## NiPdCo<sub>3</sub> in R3m
rev-vdW-DF2 results
density of states within about 0.4 eV of the Fermi level: 1.179 states/eV per atom
spin polarisation near the Fermi level: -63.01 %
largest spin moment on one atom: 1.729 μB

## VTi<sub>2</sub>Si<sub>6</sub> in C222, neutral vanadium on the Si site (next to 5 Si, 2 Ti and 3 V), 36-atom cell
r2SCAN+D3(BJ) results
density of states within about 0.4 eV of the Fermi level: 0.398 states/eV per atom